Simulation summary

r2SCAN run on NbRh in P2/m, at 9 GPa finished: longest distance from Rh to its first shell of neighbours = 2.870 Å, change in volume = -3.574 %
rVV10 run on GaIBr in C2/m (remark: doubtful: the cell and its end members may not have kept one structure) finished: energy of mixing from GaI2 and GaBr2 in the C2/m structure = 7.612 meV/atom